formula  symmetry  case  method  calculated bandgap energy [eV]
Mg2AsBr  R-3m  under 10 GPa pressure  SCAN  0.0
rhombohedral FeBiO<sub>3</sub>  R3c, No. 161  -  HSE  3.3
AlGaN<sub>2</sub>  P3m1, No. 156  -  r²SCANh+SOC  3.9
HgCd<sub>2</sub>F<sub>6</sub>  Immm, No. 71  biaxially strained by +1% in the (100) plane  LDA  1.7